corundum-type gallia, substitutional nickel on the gallium site by DFT-HSE06 (remark: this method missed its lab check) → lowest stable charge state -1 e